According to WC, orthorhombic TiW₅AlCu in Pmm2 has a calculated energy band gap of 0.00 eV. At the MEAM (force field) level, orthorhombic Fe₃Ni₅ in Cmmm shows a Debye characteristic temperature from elastic data of 460.1 K. According to DFT-PBEsol, a neutral Zr-on-Lu antisite defect (Zr_Lu) (site 1 of 2) in triclinic Lu₄Zr₃O₁₂ in P1̄ (supercell of 38 atoms) has a net spin magnetic moment per cell of 1 μB and a largest atomic spin magnetic moment of 0.196 μB. According to BEEF-vdW, tetragonal HfIr₅Al₄(110) in P4/mmm (slab thickness = 4.2 Å) (remark: doubtful: it includes the strain energy of another functional's geometry) has a surface energy σ of 2.23 J m-2. According to r²SCAN+D3(BJ)-ATM, a neutral Cu-site vacancy (V_Cu) (site 1 of 2) in orthorhombic Cu₄ZnAl₃ in Pmma (supercell of 32 atoms) has a N(E) within ~0.4 eV of EF of 0.196 states/eV per atom. According to DFT-r2SCAN, monoclinic MgP₄ (magnesium tetraphosphide) in P2₁/c has an absorption edge at α = 10 μm⁻¹ of 2.505 eV, a reflectance at 589 nm of 31.68 %, a n(589 nm) of 3.553, an extinction coefficient k at 589 nm of 0.275, a n(193 nm) of 2.225 and an extinction coefficient k at 193 nm of 2.700. At the r²SCAN+rVV10 level, a Zn-on-Ni substitution (Zn_Ni) in cubic Ni₃Si (trinickel silicide) in Pm3̄m (on 1 of 24 sublattice sites) shows a N(E) within ~0.4 eV of EF of 0.466 states/eV per atom. At the DFT-r2SCAN level, orthorhombic TaNbMoP₃ in Amm2 shows an a of 3.267 angstrom, a unit-cell parameter b of 3.290 angstrom and a cell parameter along the c axis of 17.18 angstrom. According to DFT-HSE06, a Zn-on-Ag substitution (Zn_Ag) (site 2 of 2) in orthorhombic Ag₃NbSe₂Te₂ in Cmm2 (on 1 of 12 sublattice sites) (remark: doubtful: it includes the strain energy of another functional's geometry) has a substitution energy E_sub of 0.15 eV. At the DFT-r2SCAN level, In2Al5As6Sb in Cm shows a calculated electronic gap between occupied and empty levels of 0.161 eV. At the SOGGA level, orthorhombic La₂Pt₃AgGe₄ in C222 shows a N(E) within ~0.4 eV of EF of 0.470 states/eV per atom. According to HSE03, the (100) surface of Ti3Ag in P4/nmm (7.2 Å film) (remark: doubtful: the cells may differ in a second way, such as a distortion that only some of them made, so their differences needn't come from the stated change) has a N(E) within ~0.2 eV of EF of 0.687 states/eV per atom. At the DFT-r2SCAN level, a Ba-on-La substitution (Ba_La) in monoclinic LaPbO₂Cl in P2₁/m (on 1 of 6 sublattice sites) shows an a of 7.015 angstrom, a unit-cell parameter b of 4.142 angstrom, a cell parameter along the c axis of 8.319 angstrom, a mean distance between the dopant and its 4 nearest neighbours of 2.623 angstrom and an atomic volume change ΔΩ/Ω0 of 1.836 %. According to DFT-r2SCAN, the (0001) surface of RhZn2Ga in P63/mmc (15.8 Å film) has a N(E) within ~0.2 eV of EF of 0.456 states/eV per atom. According to mBEEF, orthorhombic Y₂RhNiAl(100) in Imm2 (slab thickness = 8.2 Å) has a calculated energy band gap of 0.00 eV. According to DFT (LDA), orthorhombic KNaO in Cmmm (remark: doubtful: it includes the strain energy of another functional's geometry) has a formation energy referenced to the P42/mnm phases of K₂O and Na₂O of 11.51 meV/atom.